Simulation summary

When the elementary step CC(CF₃)O* + * → CF₃CO* + C* on Rh(111) is calculated with optB88-vdW//rev-vdW-DF2 (remark: the same calculation in rev-vdW-DF2 missed its lab check), the barrier height from the adsorbed reactant to the transition state is 0.71 eV.

We ran optB88-vdW//rev-vdW-DF2 on AlH₂Cl(ads) → AlHCl(ads) + H(ads) on the Ir(111) surface (remark: the same calculation in rev-vdW-DF2 missed its lab check; a bond is so stretched that an adsorbate may be little more than its pieces) and found that its barrier height from the adsorbed reactant to the transition state is 0.17 eV.

We ran r²SCAN+rVV10 on RuO₄ precursor or reactant on a fluorinated monoclinic HfO₂(1̄11) surface with 18.3 fluorine atoms per nm² (molecularly adsorbed at 0.76 per nm²) (remark: the surface is metastable, as it has a lower form; a bond of the surface opens) and found that its energy cost of deforming the surface to its adsorbed geometry is 0.40 eV, its E_def(adsorbate) is 0.05 eV, its interaction energy of the deformed adsorbate and surface is -1.15 eV, its nonlocal dispersion contribution to the adsorption energy is -0.34 eV, its ΔZPVE upon adsorption is 0.03 eV and its highest-frequency harmonic mode of the adsorbate is 1003 1/cm.

We ran r²SCAN-D4/SMD//B3LYP-D4 with 12 explicit outer waters on C₃H₂O₄²⁻ coordination to aqueous [In(C₃H₂O₄)(H₂O)₄]⁺ forming [In(C₃H₂O₄)₂(H₂O)₂]⁻ with loss of 2 H₂O (ligand, in any protonation state: malonate) (remark: the same calculation in ωB97M-V/SMD missed its lab check; the method's mean absolute error on like measurements is 1.9 log units) and found that its common logarithm of the equilibrium binding constant at 25 °C is 5.7.

We ran ωB97X-D3(BJ) on the transition structure for the gas-phase conversion of Si(OCH₃)₃(CH₂CH₂CH₃) and Si(O)(OSiH₃)₃ into Si(OCH₃)₃(CH₂CH₂CH₂) and Si(OH)(OSiH₃)₃ (doublet path; second reactant: a molecular model of a non-bridging oxygen, which is an Si-O radical; surface modeled: silica) and found that its d(C–H) of the breaking bond is 1.15 Å, its Mayer bond order for the C-H bond being cleaved is 0.80, its forming O–H bond length is 1.53 Å and its Mayer bond index for the forming O-H bond is 0.17.

When atomic Cl adsorbed on fluorinated MgO(111), with 13.1 bridging F per nm² (coverage 1.09 per nm²) is calculated with ωB97M-V//r²SCAN+rVV10 (remark: not checked against measurements), the adsorption energy (negative if bound) is -0.06 eV and the adsorption energy relative to ½ Cl₂ is 1.19 eV.

When O randomly substituted for N in HfN [#225] (defect-to-lattice-site ratio 12.0:100, corresponding to 24% of the nitrogen positions) is calculated with DFT (PBEsol), the RMS atomic displacement from lattice sites is 0.06 Å and the largest principal strain against the perfect crystal at equal volume (in any cell, uncertain by up to 2 points) is 0.2 %.

When Hg at the Σ7 symmetric tilt GB with (321) boundary plane and [1̄11] rotation axis in fcc Al (area per solute atom of 1.19 nm²) is calculated with RPBE (remark: the same calculation in r2SCAN missed its lab check), the ΔE_seg for the most stable segregation site, bulk Al substitutional reference (negative = attractive) is -0.38 eV.

When the reaction PCl3(g) → PCl2* + Cl* (dissociative adsorption; the two halves go to opposite ends of two neighbouring dimers) at whichever two nearby dimer atoms give the lowest path (bare Si and bare Si) on clean Si(001)-(2×1) surface (2.36 nm² simulation cell) is calculated with transition-state theory on r²SCAN+rVV10 (remark: this method missed its lab check on barriers), the lg(k/s⁻¹), adsorbed state → TS, at 800 °C is 10.8 and the lg(k/s⁻¹), adsorbed state → TS, at 1000 °C is 11.1.

When a surface Ru atom (bonded to 9 Ru, and to O of the adsorbate; level with the adsorbate-free surface's top heavy atom) beside intact adsorbed EtCOOH on bare Ru(0001) (coverage 0.99 per nm²) is calculated with r²SCAN ΔSCF on r²SCAN+rVV10 geometries (remark: its lab check passed, but had no case like this), the Ru 3d5/2 core-electron binding energy (CEBE) from E_F on a scale anchored to one measured line is 279.87 eV, the Ru 3d5/2 core-level shift with respect to the substrate line is -0.13 eV, the initial-state component of the Ru 3d5/2 binding energy shift with respect to the substrate line is -0.08 eV and the ΔBE_final(Ru 3d5/2) vs. substrate peak is -0.05 eV.

When the perfect 60° dislocation in ZnS [F-43m] (Burgers vector 1/2⟨110⟩, line along ⟨110⟩, glide plane (111), lowest core structure found, dipole array with cores 18 Å apart) is calculated with HSE06 on r²SCAN geometries (remark: not checked against measurements; a split core, whose energy depends on the cell), the average dislocation energy per unit length for the sulfur and zinc cores, core and elastic terms included is 0.944 eV/Å.

We ran r2SCAN meta-GGA on an O atom (bonded to 4 In; 3.61 Å from the defect) at an O vacancy (charge +2; the missing O was bonded to 3 In; nearest metals In at 2.1 Å, In at 2.1 Å, In at 2.3 Å, In at 3.5 Å and In at 3.6 Å) in amorphous In2O3 (remark: not checked against measurements; a learned potential made the glass; includes a lasting rearrangement of the glass; without the cell's charged background, about 0.2 eV higher per unit of positive charge; with the core hole its sign may differ) and found that its ΔE_B(O 1s, initial state) with respect to the pristine-film O average is 0.14 eV and its defect-induced initial-state shift in the O 1s binding energy of the same atom is -0.23 eV.